DFT results

When the band of the rock of SiH3 bonded to Ge (2 modes per cell) at the reacting site after the step SiH3CH3(g) → SiH3* + CH3* (at the two atoms of one dimer (bare Si and bare Ge)) on otherwise H-covered Si(001)-2×1 (2.4 nm² cell) is calculated with r²SCAN+rVV10 (remark: not checked against measurements; the product may have lower forms), the IR intensity per cell with the field normal to the surface is 0.6 km/mol. When the band of the symmetric N-H stretch of hydrogen-bonded NH2 bonded to Si (one mode per cell) at the reacting site after the step N-H* + SiMe3(NMe2) → N-SiMe3* + HNMe2 on amorphous Si3N4 surface terminated with 4.3 NH2 and 4.3 NH groups per nm² (1.2 nm² cell) is calculated with DFT-PBEsol (remark: not checked against measurements; one small patch, and a learned potential made the glass; the product may have lower forms; rough, from few k-points), the IR band intensity per simulation cell (sum over both field directions parallel to the surface) is 690 km/mol.